Computed values

r²SCAN+rVV10 gives BaCdS2 (space group Pnma) a bulk modulus B$_{0}$ of 47 GPa. r²SCAN+rVV10 gives rhombohedral CaNi (space group No. 166) (remark: the magnetic order is undecided) a highest magnetic moment on any atom of 0.15 μB, a volume magnetization μ$_{0M}$ of 0.03 T, a spin polarization ratio at the Fermi energy (absolute value) of 30 % and a FM stabilisation energy against the most favourable competing order of 0.0 meV per magnetic atom. r²SCAN predicts that chalcopyrite BeSiAs$_{2}$ has an electron effective mass in the lightest direction of 0.31 m_0, an electron effective mass in the heaviest direction of 0.36 m_0, a splitting between the lowest and next conduction bands at the conduction band minimum of 0.24 eV, a minimum energy separation to the next conduction band for states near the CBM of 0.00 eV, an abs(E$_{c}$↑ − E$_{c}$↓) of 0.00 eV and a hole effective mass in the lightest direction of 0.36 m_0. r²SCAN gives hexagonal LaAuGe (space group No. 186) a shear modulus G of 43 GPa and a Young's modulus of 110 GPa. r²SCAN gives tetragonal Mg$_{7}$Au$_{2}$In (space group No. 139) a bulk modulus B$_{0}$ of 55 GPa. r²SCAN predicts that hexagonal Zr$_{5}$Sn$_{3}$B (space group No. 193) has a magnetic moment of 0.00 μB per atom. r²SCAN+rVV10 predicts that rhombohedral Cs$_{4}$CaI$_{6}$ (space group No. 167) has a shear modulus G of 7 GPa and a Young's modulus of 18 GPa. r²SCAN predicts that the (1-10) surface of Pb24Ti7GeO40 (space group P1) (remark: perhaps lowered by a distortion) has a surface energy σ of 0.54 J m⁻². r²SCAN gives the (1 0 $\bar{1}$) surface plane of monoclinic Ag$_{2}$MgSiSe$_{3}$S (space group No. 7) a surface energy σ of 0.38 J m⁻². r²SCAN+rVV10 predicts that AgCuIn2Sn2S8 (space group Imm2) has a bulk modulus B$_{0}$ of 78 GPa. r²SCAN, harmonic predicts that orthorhombic Y$_{2}$AlTe (space group No. 63) has a r2SCAN frequency of the lowest optical mode at Γ (negative values denote imaginary frequencies) of 56 cm^-1, a highest q = 0 phonon frequency from the analytic part of the r2SCAN dynamical matrix of 305 cm^-1, a lowest wavenumber of the cell-doubling phonons calculated with r2SCAN (negative if imaginary) of 33 cm^-1, a largest imaginary phonon frequency (r2SCAN, given as negative, 0 if none) of 0 cm^-1, a highest phonon frequency calculated with r2SCAN of 306 cm^-1 and a r²SCAN mean phonon frequency of 149 cm^-1. r²SCAN+U predicts that orthorhombic BaFe$_{2}$O(PO$_{4}$)$_{2}$ (space group No. 62) has a shear modulus G of 36 GPa and a Young's modulus of 93 GPa. r²SCAN gives the (0 0 1) surface plane of triclinic Li$_{3}$CuNb$_{8}$O$_{22}$ (space group No. 1) (remark: may be polar) a surface energy σ of 0.99 J m⁻². r²SCAN+D4 gives hexagonal GST-124 (space group No. 166) a magnetic moment of 0.00 μB per atom. r²SCAN gives tetragonal Sc$_{5}$Rh$_{4}$Ge$_{10}$ (space group No. 127) a bulk modulus B$_{0}$ of 124 GPa. the study of adsorption in HSE06+D4 (starting from r²SCAN's structures) predicts that the (10$\bar{1}$1) surface plane of rhombohedral Ba$_{2}$Au$_{17}$ (space group No. 166) (remark: on one of two sides that nearly tie) has a HSE06+D4 adsorption energy of hydrogen of -0.06 eV, a CO adsorption energy (HSE06+D4) of -0.48 eV and a ΔΔE_ads(H − CO) with the D4-corrected HSE06 hybrid functional of 0.42 eV. r²SCAN predicts that monoclinic GaSBr$_{7}$ (space group No. 7) has a magnetic moment of 0.00 μB per atom. r²SCAN gives monoclinic Pd$_{4}$Pt$_{3}$ (space group No. 12) a formation energy per atom of 0.04 eV atom⁻¹. r²SCAN predicts that VNiB (space group Cmcm) has a magnetic moment of 0.00 μB per atom. HSE06 predicts that monoclinic CdSnSbP (space group No. 9) has a calculated E$_{gap}$ of 0.58 eV. r²SCAN gives hexagonal La$_{5}$MgIn$_{3}$ (space group No. 193) a formation energy per atom of -0.47 eV atom⁻¹. rev-vdW-DF2 gives tetragonal Nb$_{3}$Te$_{2}$ (space group No. 139) a formation energy per atom of -0.34 eV atom⁻¹. the study of a defect (r²SCAN+rVV10, against HSE06's band edges) gives phosphorus in an interstitial position in tetragonal In$_{2}$AlSb$_{3}$ (space group No. 119) a formation energy of the defect with the Fermi level at mid-gap, under growth conditions that favour it of 2.99 eV and a ΔE$_{f}$ of the interstitial (E$_{F}$ at mid-gap, μ of the pure element) of 2.02 eV. r²SCAN predicts that hexagonal Ir$_{2}$B (space group No. 194) has a formation energy per atom of -0.15 eV atom⁻¹. r²SCAN predicts that Ca2YNbO6 (space group P21/c) has an average volume per atom of 13.1 Å³/atom. r²SCAN predicts that Sr2ZnWO6 (space group P21/c) has a calculated E$_{g}$^dir of 3.63 eV. r²SCAN predicts that Y2Mo3Ge4 (space group Pnma) has an elongation of the equilibrium crystal habit of 1.04, an equilibrium crystal shape (ECS) flatness of 1.021, a proportion of the equilibrium particle surface occupied by the dominant facet type of 20 %, an area-averaged γ of the equilibrium crystal shape (ECS) of 1.59 J m⁻², a formation energy of a 5 nm nanoparticle of -0.347 eV atom⁻¹ and an ECS sphericity of 0.95. r²SCAN gives the (10$\bar{1}$1) surface plane of rhombohedral MoCr$_{7}$ (space group No. 166) (non-spin-polarized) a vacuum work function of 4.15 eV. r²SCAN, against HSE06's band edges predicts that Ca on In's site in CuAu-ordered InGaP2 (space group P-4m2) has an acceptor ionisation energy (E$_{A}$ − E$_{V}$) of 0.17 eV and a deepest defect transition level, from the nearer of the VBM and CBM of 0.17 eV. r²SCAN predicts that zinc orthosilicate-II has a crystal density of 4.66 g/cm³, an energy above the lowest-energy combination of other phases of 15 meV atom⁻¹ and a cohesive energy of 4.93 eV atom⁻¹. Experiment gives Zn2SiO4 (rhombohedral, R-3) a density of 4.2 g/cm³. r²SCAN predicts that orthorhombic Mg$_{2}$AsN$_{3}$ (space group No. 44) has an average volume per atom of 12.1 Å³/atom. r²SCAN predicts that a neutral Mg vacancy in LaMg3Rh (space group P21/m) (Mg-rich) has an energy of formation of 1.19 eV.